Relaxed structures from a DFT study of an O vacancy near the interface of nitrided SiO2 on the polar faces of 4H-SiC

They can include metastable forms and reference structures, such as a clean host or a free molecule. Learned potentials proposed many of the starting structures, and made any amorphous part.

A reaction's end (C83FH4N13O61Si122), relaxed in r2SCAN:
284
Lattice="11.0972 0 0 -0.4268 11.089 0 -0.4669 -0.38 26.8402" pbc="T T T"
C 7.983 0.72 0.555
C 2.035 2.084 0.727
C 3.291 7.294 0.697
C 0.211 7.961 0.68
C 10.136 2.953 0.798
C 6.346 6.524 0.754
N 5.002 1.39 0.927
C 1.215 5.073 0.867
N 8.372 8.8 0.883
N 5.403 9.578 0.866
N 2.447 10.263 0.948
N 10.542 10.987 0.894
N 7.093 3.618 0.966
N 4.192 4.297 0.975
N 9.249 5.838 1.001
Si 9.729 1.15 1.31
Si 5.029 7.863 1.279
Si 1.994 8.562 1.327
Si 10.044 9.303 1.288
Si 7.1 10.021 1.254
Si 1.576 0.341 1.359
Si 6.676 1.916 1.355
Si 3.759 2.603 1.372
Si 0.766 3.348 1.432
Si 8.776 4.148 1.425
Si 5.841 4.788 1.433
Si 2.943 5.526 1.431
Si 8.048 7.089 1.403
Si 4.135 10.77 1.362
Si -0.16 6.264 1.462
C 1.57 0.391 3.247
C 9.677 1.146 3.211
C 6.701 1.869 3.243
C 4.988 7.783 3.194
C 1.986 8.507 3.224
C 10.119 9.251 3.203
C 7.121 10.04 3.182
C 4.135 10.744 3.248
C 3.708 2.603 3.264
C 0.739 3.346 3.295
C 8.824 4.1 3.292
C 5.849 4.839 3.299
C 2.876 5.574 3.296
C -0.127 6.299 3.312
C 7.974 7.069 3.276
Si 8.829 10.498 3.84
Si 6.268 0.152 3.875
Si 3.279 0.88 3.89
Si 0.291 1.616 3.882
Si 8.398 2.365 3.885
Si 5.419 3.102 3.9
Si 2.446 3.84 3.914
Si 10.538 4.573 3.918
Si 7.548 5.34 3.916
Si 4.576 6.074 3.902
Si 1.583 6.797 3.904
Si 9.682 7.55 3.9
Si 6.691 8.309 3.856
Si 3.702 9.016 3.859
Si 0.714 9.749 3.866
C 8.82 10.489 5.746
C 6.26 0.148 5.775
C 3.275 0.883 5.782
C 0.285 1.617 5.772
C 8.396 2.361 5.776
C 5.417 3.105 5.786
C 2.433 3.845 5.794
C 10.533 4.579 5.795
C 7.541 5.335 5.795
C 4.566 6.074 5.788
C 1.573 6.8 5.792
C 9.672 7.547 5.785
C 6.679 8.293 5.763
C 3.696 9.013 5.766
C 0.712 9.745 5.765
Si 1.565 0.379 6.39
Si 9.672 1.119 6.384
Si 6.69 1.87 6.409
Si 3.712 2.61 6.406
Si 0.719 3.345 6.399
Si 8.816 4.094 6.397
Si 5.835 4.835 6.416
Si 2.861 5.574 6.409
Si -0.144 6.314 6.401
Si 7.961 7.06 6.409
Si 4.978 7.794 6.411
Si 1.992 8.523 6.413
Si 10.1 9.268 6.401
Si 7.111 10.009 6.397
Si 4.125 10.739 6.405
C 1.561 0.373 8.269
C 9.665 1.114 8.262
C 6.682 1.872 8.298
C 3.71 2.613 8.284
C 0.714 3.346 8.278
C 8.803 4.099 8.268
C 5.823 4.832 8.305
C 2.857 5.573 8.287
C -0.156 6.318 8.277
C 7.955 7.054 8.3
C 4.968 7.788 8.303
C 1.983 8.521 8.312
C 10.094 9.269 8.293
C 7.101 10.004 8.291
C 4.116 10.736 8.303
Si -0.142 -0.096 8.921
Si 7.96 0.639 8.923
Si 4.972 1.375 8.932
Si 2.01 2.087 8.877
Si 10.07 2.849 8.851
Si 7.105 3.603 8.927
Si 4.119 4.337 8.943
Si 1.142 5.104 8.878
Si 9.242 5.816 8.919
Si 6.245 6.557 8.94
Si 0.267 8.032 8.938
Si 8.384 8.781 8.927
Si 5.394 9.505 8.94
Si 2.405 10.245 8.946
Si 3.264 7.29 8.952
C 2.014 2.075 10.737
C 10.058 2.849 10.698
C 1.14 5.114 10.737
C -0.143 -0.089 10.824
C 7.955 0.643 10.819
C 4.959 1.374 10.828
C 7.105 3.608 10.821
C 9.24 5.813 10.817
C 6.239 6.555 10.838
C 0.246 8.027 10.844
C 8.375 8.786 10.818
C 5.379 9.493 10.842
C 4.113 4.338 10.854
C 3.248 7.281 10.863
C 2.391 10.238 10.858
Si 0.704 3.344 11.137
Si 9.677 1.158 11.415
Si 6.665 1.882 11.433
Si 8.835 4.076 11.417
Si 7.956 7.056 11.431
Si 7.084 10.009 11.445
Si 1.554 0.402 11.49
Si 3.671 2.607 11.457
Si 5.83 4.831 11.476
Si 2.812 5.552 11.491
Si -0.148 6.282 11.465
Si 4.951 7.764 11.501
Si 1.947 8.505 11.481
Si 10.076 9.286 11.457
Si 4.105 10.734 11.46
C 0.706 3.336 12.862
C 9.688 1.192 13.306
C 6.644 1.894 13.302
C 8.867 4.064 13.329
C 7.961 7.06 13.295
C 7.066 10.021 13.332
C 3.648 2.616 13.368
C 5.861 4.838 13.393
C 2.787 5.517 13.444
C -0.154 6.251 13.4
C 4.927 7.739 13.438
C 1.917 8.498 13.367
C 10.049 9.312 13.356
C 4.094 10.72 13.354
C 1.545 0.421 13.478
Si 6.213 0.172 13.944
Si 0.32 1.846 13.88
Si 8.369 2.38 13.901
Si 2.177 3.743 13.887
Si -0.41 4.39 13.872
Si 7.622 5.332 13.911
Si 9.654 7.566 13.947
Si 3.626 8.998 13.945
Si 8.761 10.577 13.905
Si 3.285 0.892 14.001
Si 5.38 3.134 13.991
Si 6.673 8.274 13.974
Si 0.634 9.749 14.047
Si 4.517 5.974 14.069
Si 1.514 6.751 14.071
C 0.694 3.305 15.181
O 8.337 2.254 15.544
O 7.91 5.408 15.529
H 6.715 8.278 15.457
O 8.524 10.833 15.528
O 3.584 0.973 15.627
N 9.581 7.663 15.641
O 3.368 8.983 15.569
N 6.259 0.434 15.692
O 4.518 5.691 15.714
N 5.321 3.11 15.757
N 0.567 9.447 15.775
N 1.533 6.848 15.878
Si 7.881 0.816 16.172
Si 4.997 1.471 16.297
H 0.669 3.269 16.271
Si 1.973 8.535 16.273
Si 8.968 6.276 16.394
Si 4.987 4.502 16.745
O 10.323 5.356 16.735
Si 10.21 8.998 16.756
Si 0.577 6.17 17.13
H 8.833 9.325 17.119
O 6.115 5.158 17.721
O 8.224 6.737 17.731
F -0.203 7.536 17.745
O 7.916 0.919 17.752
O 2.315 8.568 17.822
O 4.818 1.51 17.912
O 3.899 3.948 17.863
O -0.313 9.75 18.155
Si 6.886 6.327 18.527
O 1.171 5.744 18.587
O 5.962 7.645 18.716
Si 4.004 2.617 18.8
Si 7.707 0.27 19.21
O 2.521 2.102 19.178
O 6.016 10.334 19.239
O 0.2 0.91 19.308
Si 2.362 8.973 19.367
Si 10.197 10.51 19.415
O 8.603 10.494 19.496
O 2.041 10.549 19.552
Si 5.495 8.853 19.696
Si 1.733 0.885 19.854
O 7.468 5.776 19.93
O 3.892 8.796 19.863
Si 0.692 6.414 20.04
O 10.163 6.193 20.107
O 1.343 7.914 20.091
O 7.623 1.553 20.187
O 4.76 2.817 20.208
Si 8.84 5.451 20.728
O 9.004 3.824 20.792
O -0.377 9.917 20.854
O 6.15 8.546 21.133
Si 8.04 2.626 21.33
O 1.25 5.701 21.382
O 1.566 0.921 21.483
Si 5.221 2.603 21.738
O 6.669 3.318 21.873
O 7.781 10.389 22.125
Si 0.291 10.737 22.082
O 5.485 1.052 22.155
O 8.624 6.003 22.22
O 8.756 1.818 22.541
Si 6.698 9.234 22.47
O 4.086 3.129 22.75
Si 1.35 5.804 22.993
O 1.32 9.85 22.958
O 10.625 0.104 23.053
Si 9.041 0.312 23.075
O 7.41 8.107 23.33
O 5.489 9.866 23.332
O 1.916 4.39 23.498
Si 7.776 6.559 23.456
O 2.38 6.96 23.458
Si 5.348 0.262 23.563
O 6.437 5.671 23.662
O -0.047 6.114 23.731
O 3.793 0.197 23.903
Si 3.247 3.66 24.02
Si 2.129 10.341 24.272
O 8.552 -0.03 24.596
O 4.64 7.302 24.685
O 6.136 0.969 24.808
O 4.246 4.669 24.792
Si 5.346 5.847 24.828
O 8.673 6.537 24.782
Si 3.047 7.513 24.814
O 2.68 2.542 25.045
O 2.682 9.051 25.045
Si 10.16 6.054 25.084
O 1.594 0.137 25.211
O -0.015 2.165 25.218
O 8.312 2.364 25.339
Si 7.596 0.89 25.535
O 10.009 4.473 25.457
Si 1.465 1.676 25.697
Si 9.767 2.916 25.821
O 2.566 6.665 26.12
O -0.267 7.154 26.11
O 6.17 5.866 26.211
H 0.799 4.695 26.617

A reaction's end (C83FH4N13O61Si122), relaxed in HSE06:
284
Lattice="11.0972 0 0 -0.4268 11.089 0 -0.4669 -0.38 26.8402" pbc="T T T"
C 7.997 0.708 0.565
C 2.041 2.071 0.738
C 3.295 7.298 0.705
C 0.21 7.95 0.689
C 10.14 2.946 0.823
C 6.342 6.522 0.764
C 1.223 5.066 0.886
N 8.38 8.792 0.909
N 5.413 9.572 0.892
N 10.552 10.976 0.919
N 5.014 1.383 0.951
N 7.104 3.613 0.994
N 4.202 4.29 0.997
N 9.254 5.828 1.028
N 2.458 10.255 0.964
Si 9.739 1.14 1.329
Si 5.033 7.86 1.304
Si 1.998 8.556 1.347
Si 10.053 9.293 1.312
Si 7.111 10.013 1.276
Si 1.586 0.331 1.378
Si 6.689 1.908 1.372
Si 3.77 2.596 1.389
Si 0.775 3.34 1.448
Si 2.954 5.523 1.444
Si 8.053 7.082 1.419
Si 4.146 10.764 1.386
Si 8.783 4.141 1.452
Si 5.85 4.783 1.456
Si -0.155 6.255 1.482
C 9.69 1.138 3.229
C 4.999 7.778 3.214
C 1.997 8.502 3.241
C 10.132 9.243 3.222
C 7.135 10.035 3.2
C 1.584 0.384 3.264
C 6.717 1.861 3.259
C 3.72 2.597 3.278
C 0.753 3.339 3.311
C 8.838 4.093 3.316
C 5.862 4.833 3.318
C 2.889 5.57 3.309
C -0.115 6.293 3.331
C 7.983 7.062 3.292
C 4.148 10.738 3.268
Si 6.282 0.145 3.892
Si 3.293 0.874 3.905
Si 0.306 1.609 3.897
Si 8.413 2.357 3.902
Si 5.434 3.094 3.912
Si 2.46 3.835 3.926
Si 10.553 4.566 3.934
Si 7.563 5.334 3.934
Si 4.589 6.068 3.918
Si 1.596 6.792 3.919
Si 9.694 7.543 3.915
Si 6.704 8.303 3.872
Si 3.714 9.01 3.876
Si 0.727 9.743 3.883
Si 8.844 10.491 3.857
C 6.28 0.141 5.789
C 3.294 0.877 5.795
C 0.304 1.611 5.785
C 8.417 2.355 5.792
C 5.437 3.097 5.797
C 2.452 3.838 5.806
C 10.553 4.574 5.81
C 7.562 5.329 5.811
C 4.585 6.067 5.801
C 1.591 6.795 5.805
C 9.691 7.542 5.799
C 6.699 8.287 5.777
C 3.714 9.007 5.78
C 0.73 9.74 5.778
C 8.84 10.483 5.761
Si 1.585 0.373 6.401
Si 9.694 1.113 6.397
Si 6.711 1.863 6.42
Si 3.732 2.604 6.414
Si 0.739 3.339 6.412
Si 8.837 4.088 6.41
Si 5.856 4.828 6.425
Si 2.88 5.567 6.418
Si -0.125 6.309 6.413
Si 7.982 7.054 6.422
Si 4.998 7.788 6.42
Si 2.011 8.517 6.425
Si 10.121 9.262 6.414
Si 7.133 10.002 6.41
Si 4.145 10.732 6.415
C 1.585 0.368 8.279
C 9.692 1.107 8.274
C 6.71 1.866 8.307
C 3.735 2.606 8.289
C 0.738 3.34 8.292
C 8.83 4.093 8.28
C 5.851 4.825 8.31
C 2.881 5.566 8.294
C -0.131 6.314 8.288
C 7.984 7.049 8.313
C 4.996 7.781 8.31
C 2.008 8.515 8.32
C 10.121 9.264 8.307
C 7.13 9.998 8.302
C 4.143 10.73 8.31
Si -0.115 -0.102 8.934
Si 7.989 0.632 8.934
Si 5 1.37 8.935
Si 2.036 2.082 8.883
Si 10.094 2.84 8.865
Si 7.134 3.596 8.934
Si 4.147 4.33 8.944
Si 1.165 5.1 8.886
Si 9.271 5.809 8.931
Si 6.275 6.55 8.942
Si 8.415 8.776 8.939
Si 5.424 9.499 8.944
Si 3.291 7.283 8.952
Si 0.294 8.026 8.951
Si 2.432 10.24 8.95
C 2.044 2.07 10.742
C 10.083 2.837 10.713
C 1.165 5.112 10.745
C -0.11 -0.094 10.838
C 7.989 0.636 10.829
C 4.993 1.37 10.826
C 7.14 3.601 10.825
C 4.148 4.33 10.848
C 9.274 5.805 10.831
C 6.276 6.547 10.835
C 8.415 8.782 10.831
C 5.416 9.487 10.843
C 3.282 7.274 10.855
C 0.281 8.023 10.858
C 2.423 10.235 10.857
Si 0.731 3.338 11.137
Si 9.708 1.145 11.439
Si 6.7 1.877 11.432
Si 8.866 4.068 11.435
Si 7.991 7.05 11.431
Si 1.588 0.398 11.497
Si 3.703 2.603 11.452
Si 5.864 4.823 11.47
Si 2.846 5.542 11.478
Si -0.119 6.281 11.485
Si 4.987 7.753 11.486
Si 1.99 8.502 11.477
Si 10.116 9.284 11.475
Si 7.122 10.003 11.454
Si 4.14 10.73 11.45
C 0.729 3.331 12.86
C 9.723 1.172 13.34
C 6.681 1.888 13.298
C 7.996 7.058 13.296
C 7.11 10.012 13.341
C 4.134 10.717 13.336
C 3.681 2.613 13.358
C 8.902 4.056 13.354
C 5.9 4.83 13.383
C 2.825 5.502 13.407
C -0.126 6.259 13.436
C 4.969 7.721 13.405
C 1.977 8.495 13.359
C 10.105 9.314 13.384
C 1.584 0.418 13.481
Si 6.249 0.166 13.929
Si 0.355 1.846 13.889
Si 8.402 2.362 13.919
Si 2.206 3.74 13.873
Si -0.371 4.389 13.89
Si 7.655 5.331 13.913
Si 3.694 8.99 13.917
Si 3.325 0.889 13.988
Si 5.413 3.124 13.975
Si 4.548 5.96 14.042
Si 9.673 7.585 13.953
Si 6.698 8.265 13.962
Si 8.801 10.556 13.964
Si 1.578 6.742 14.057
Si 0.711 9.742 14.056
C 0.733 3.309 15.175
H 6.705 8.256 15.442
O 7.922 5.455 15.535
O 3.618 0.962 15.612
O 8.367 2.2 15.556
O 3.532 8.956 15.552
O 8.534 10.75 15.6
N 6.277 0.414 15.667
N 5.349 3.093 15.735
O 4.544 5.668 15.681
N 9.475 7.782 15.665
N 1.685 6.81 15.819
N 0.752 9.415 15.79
Si 7.891 0.767 16.179
Si 2.157 8.457 16.235
Si 5.031 1.458 16.274
H 0.721 3.296 16.262
Si 8.957 6.324 16.412
Si 4.992 4.479 16.711
O 10.344 5.5 16.708
Si -0.459 8.556 16.72
Si 0.533 6.48 17.113
O 6.129 5.136 17.673
O 7.827 0.892 17.753
O 3.916 3.933 17.835
O 8.203 6.771 17.764
O 2.414 8.486 17.807
O 4.865 1.506 17.889
O 10.02 9.352 17.999
O 1.095 5.891 18.546
Si 6.854 6.273 18.536
Si 3.974 2.581 18.741
O 0.324 0.547 18.763
O 5.943 7.586 18.757
O 2.478 2.015 18.941
H 8.712 7.896 19.075
Si 7.626 0.346 19.247
Si 10.074 10.382 19.245
O 6.067 10.265 19.312
Si 2.425 8.895 19.356
O 2.135 10.475 19.47
Si 1.712 0.761 19.567
O 9.058 -0.213 19.653
Si 5.519 8.791 19.759
O 7.446 5.662 19.896
F 8.522 8.257 19.918
O 3.917 8.718 19.905
Si 0.653 6.432 20.03
O 10.137 6.136 20.115
O 1.324 7.931 20.075
O 7.396 1.659 20.154
O 4.596 2.757 20.215
O -0.368 9.862 20.654
Si 8.802 5.434 20.751
O 8.946 3.81 20.864
O 1.361 0.957 21.152
O 6.068 8.459 21.226
Si 7.903 2.655 21.333
O 1.219 5.728 21.375
Si 5.12 2.597 21.732
O 6.539 3.369 21.858
Si 0.215 10.766 21.873
O 7.671 10.363 22.123
O 5.442 1.069 22.186
O 8.553 6.045 22.212
O 8.596 1.799 22.517
Si 6.625 9.202 22.523
O 10.539 0.11 22.84
O 3.996 3.119 22.75
O 1.301 10.013 22.808
Si 8.963 0.304 23.011
Si 1.305 5.801 22.987
O 7.372 8.124 23.415
O 5.418 9.863 23.361
O 1.849 4.38 23.49
Si 7.738 6.571 23.48
O 2.347 6.934 23.461
Si 5.319 0.272 23.589
O 6.397 5.691 23.686
O -0.083 6.119 23.739
O 3.765 0.235 23.934
Si 3.188 3.675 24.021
Si 2.063 10.391 24.188
O 8.571 -0.015 24.565
O 4.592 7.328 24.684
O 6.144 0.949 24.824
O 4.187 4.7 24.77
Si 5.292 5.871 24.836
O 8.65 6.511 24.793
Si 2.999 7.537 24.8
O 2.565 9.065 24.931
O 2.644 2.567 25.066
Si 10.14 6.05 25.101
O 1.537 0.153 25.164
O -0.032 2.172 25.236
O 8.311 2.359 25.363
Si 7.611 0.878 25.533
O 10.006 4.475 25.488
Si 1.444 1.675 25.704
Si 9.758 2.918 25.847
O 2.552 6.727 26.141
O -0.294 7.147 26.134
O 6.102 5.876 26.225
H 0.796 4.689 26.637

A reaction's end (C83FH4N13O61Si122), relaxed in HSE06:
284
Lattice="11.0972 0 0 -0.4268 11.089 0 -0.4669 -0.38 26.8402" pbc="T T T"
C 8.003 0.719 0.578
C 2.043 2.089 0.744
C 3.296 7.306 0.717
C 0.198 7.97 0.708
C 10.14 2.959 0.835
C 6.34 6.529 0.764
C 1.226 5.084 0.894
N 8.383 8.809 0.915
N 5.417 9.587 0.896
N 10.556 10.993 0.932
N 5.019 1.4 0.953
N 7.108 3.629 1.002
N 4.206 4.306 1.005
N 9.258 5.844 1.032
N 2.462 10.273 0.975
Si 9.743 1.155 1.339
Si 5.036 7.872 1.301
Si 1.999 8.571 1.343
Si 10.053 9.313 1.326
Si 7.115 10.029 1.28
Si 1.59 0.348 1.383
Si 6.696 1.923 1.371
Si 3.773 2.612 1.388
Si 8.053 7.096 1.413
Si 4.151 10.78 1.385
Si 0.777 3.357 1.451
Si 8.787 4.157 1.456
Si 5.854 4.798 1.462
Si 2.957 5.537 1.453
Si -0.152 6.272 1.49
C 9.696 1.156 3.238
C 5.005 7.795 3.216
C 2.001 8.519 3.243
C 10.134 9.263 3.233
C 7.141 10.051 3.206
C 1.59 0.402 3.271
C 6.723 1.879 3.262
C 3.726 2.614 3.281
C 0.759 3.357 3.316
C 8.843 4.111 3.321
C 5.868 4.849 3.325
C 2.894 5.585 3.318
C -0.11 6.31 3.339
C 7.987 7.079 3.29
C 4.155 10.756 3.27
Si 6.289 0.163 3.891
Si 3.3 0.892 3.905
Si 0.313 1.628 3.899
Si 8.419 2.376 3.903
Si 5.44 3.111 3.913
Si 2.467 3.851 3.928
Si 10.559 4.584 3.936
Si 7.568 5.352 3.933
Si 4.596 6.086 3.918
Si 1.602 6.81 3.919
Si 9.698 7.561 3.915
Si 6.71 8.321 3.87
Si 3.72 9.028 3.872
Si 0.734 9.761 3.884
Si 8.849 10.51 3.861
C 6.29 0.162 5.79
C 3.305 0.898 5.796
C 0.314 1.632 5.789
C 8.426 2.376 5.794
C 5.447 3.118 5.799
C 2.462 3.858 5.809
C 10.562 4.593 5.813
C 7.571 5.35 5.812
C 4.594 6.088 5.803
C 1.601 6.816 5.807
C 9.699 7.562 5.8
C 6.708 8.307 5.777
C 3.724 9.028 5.779
C 0.741 9.76 5.78
C 8.849 10.505 5.764
Si 1.596 0.395 6.398
Si 9.703 1.135 6.395
Si 6.721 1.884 6.418
Si 3.743 2.625 6.412
Si 0.75 3.36 6.41
Si 8.846 4.11 6.407
Si 5.866 4.849 6.422
Si 2.89 5.589 6.415
Si -0.115 6.33 6.409
Si 7.991 7.076 6.418
Si 5.008 7.81 6.418
Si 2.022 8.538 6.422
Si 10.131 9.283 6.41
Si 7.142 10.024 6.406
Si 4.156 10.753 6.412
C 1.6 0.392 8.277
C 9.705 1.131 8.273
C 6.722 1.89 8.306
C 3.75 2.631 8.289
C 0.752 3.365 8.291
C 8.842 4.117 8.279
C 5.863 4.849 8.31
C 2.894 5.59 8.294
C -0.118 6.337 8.286
C 7.996 7.073 8.311
C 5.009 7.806 8.309
C 2.022 8.539 8.319
C 10.135 9.288 8.303
C 7.142 10.022 8.3
C 4.157 10.754 8.309
Si -0.1 -0.077 8.925
Si 8.003 0.656 8.927
Si 5.014 1.394 8.931
Si 2.051 2.107 8.877
Si 10.108 2.866 8.858
Si 7.147 3.621 8.929
Si 4.16 4.355 8.942
Si 1.18 5.126 8.882
Si 9.283 5.833 8.924
Si 6.287 6.574 8.938
Si 3.305 7.307 8.949
Si 0.308 8.05 8.942
Si 8.427 8.8 8.93
Si 5.437 9.522 8.94
Si 2.447 10.265 8.944
C 2.062 2.1 10.736
C 10.102 2.866 10.706
C 1.183 5.141 10.743
C -0.091 -0.067 10.828
C 8.006 0.663 10.822
C 5.01 1.397 10.824
C 7.156 3.628 10.822
C 4.163 4.359 10.85
C 9.289 5.832 10.825
C 6.292 6.574 10.834
C 8.43 8.809 10.822
C 5.434 9.513 10.841
C 3.3 7.3 10.854
C 0.298 8.049 10.85
C 2.444 10.263 10.853
Si 0.749 3.367 11.13
Si 9.727 1.174 11.421
Si 6.718 1.903 11.427
Si 3.72 2.631 11.448
Si 8.883 4.095 11.424
Si 8.007 7.079 11.421
Si 7.139 10.031 11.444
Si 4.162 10.758 11.447
Si 1.609 0.43 11.481
Si 5.882 4.851 11.468
Si 2.863 5.572 11.479
Si -0.104 6.309 11.473
Si 5.005 7.781 11.485
Si 2.008 8.53 11.463
Si 10.132 9.311 11.453
C 0.753 3.365 12.854
C 9.748 1.203 13.319
C 6.704 1.915 13.293
C 8.923 4.084 13.34
C 8.015 7.091 13.287
C 1.995 8.527 13.348
C 7.133 10.041 13.333
C 4.164 10.746 13.335
C 3.702 2.644 13.353
C 5.923 4.859 13.381
C 2.842 5.538 13.421
C -0.111 6.289 13.431
C 4.988 7.751 13.41
C 10.126 9.342 13.362
C 1.611 0.455 13.464
Si 6.283 0.195 13.936
Si 0.377 1.876 13.875
Si 8.426 2.39 13.902
Si 2.228 3.769 13.871
Si -0.355 4.415 13.88
Si 7.681 5.361 13.901
Si 9.691 7.613 13.931
Si 3.714 9.023 13.911
Si 8.826 10.59 13.93
Si 3.357 0.92 13.983
Si 5.438 3.151 13.97
Si 1.587 6.783 14.041
Si 6.719 8.297 13.958
Si 0.734 9.786 14.004
Si 4.573 5.987 14.052
C 0.75 3.335 15.169
H 6.737 8.289 15.438
O 8.422 2.223 15.537
O 7.982 5.496 15.51
O 3.522 9.004 15.543
O 3.666 0.977 15.602
O 8.605 10.766 15.578
N 6.342 0.44 15.679
N 5.384 3.109 15.719
O 4.573 5.687 15.689
N 9.504 7.826 15.661
N 0.746 9.49 15.749
N 1.653 6.894 15.822
Si 7.965 0.795 16.179
Si 2.151 8.537 16.245
Si 5.077 1.48 16.273
H 0.733 3.301 16.257
Si 8.982 6.363 16.423
O 10.399 5.556 16.642
Si -0.603 8.857 16.591
Si 5.039 4.488 16.712
Si 0.65 6.336 17.093
H 0.058 7.753 17.507
O 6.218 5.074 17.648
O 8.003 0.938 17.755
O 3.935 3.957 17.812
O 8.266 6.731 17.782
O 2.367 8.566 17.799
O 4.902 1.541 17.88
O 9.983 9.587 17.901
Si 6.94 6.203 18.549
O 1.093 5.983 18.569
Si 3.964 2.597 18.714
O 5.973 7.484 18.7
O 2.464 2.028 18.846
O 0.281 0.642 18.86
O 6.109 10.184 18.958
Si 7.64 0.253 19.167
Si 10.083 10.429 19.3
Si 2.482 8.927 19.377
O 2.143 10.516 19.44
Si 1.733 0.801 19.573
Si 5.594 8.777 19.591
F 10.373 7.717 19.697
O 8.572 10.691 19.701
O 4.021 8.814 19.808
O 7.468 5.575 19.919
Si 0.42 6.594 20.033
O 10.203 5.467 20.064
O 7.247 1.414 20.197
O 4.525 2.741 20.208
O 1.574 7.901 20.15
Si 8.816 5.112 20.729
O -0.322 9.97 20.707
O 8.802 3.488 20.818
O 6.295 8.58 21.009
O 1.487 1.019 21.175
Si 7.757 2.42 21.37
O 1.028 5.94 21.423
Si 4.999 2.53 21.734
Si 0.733 -0.23 21.913
O 6.447 3.225 21.885
O 5.278 0.989 22.165
O 8.571 5.724 22.223
O 7.987 10.11 22.263
Si 6.75 9.104 22.441
O 8.419 1.593 22.586
O 3.891 3.102 22.731
O 1.364 10.061 22.841
O 10.653 0.27 22.885
Si 1.237 5.869 22.983
Si 9.069 0.213 23.106
O 5.543 9.824 23.234
O 7.259 7.854 23.253
O 1.768 4.412 23.436
Si 7.719 6.34 23.427
O 2.358 6.919 23.481
Si 5.364 0.184 23.564
O 6.366 5.496 23.716
O -0.102 6.197 23.812
Si 3.093 3.699 23.985
O 3.865 0.109 24.09
Si 2.093 10.357 24.256
O 8.7 -0.062 24.675
O 4.602 7.294 24.695
O 6.234 0.868 24.762
O 4.101 4.696 24.76
Si 5.262 5.811 24.837
O 8.592 6.442 24.776
Si 3.002 7.496 24.819
O 2.584 2.579 25.035
O 2.514 9.005 25.001
Si 10.095 6.058 25.13
O 1.559 0.142 25.206
O -0.055 2.143 25.254
O 8.312 2.351 25.37
Si 7.66 0.849 25.537
O 10.017 4.473 25.511
Si 1.429 1.671 25.709
Si 9.754 2.919 25.856
O 6.066 5.819 26.234
O 2.559 6.685 26.163
O -0.361 7.172 26.163
H 0.8 4.711 26.646
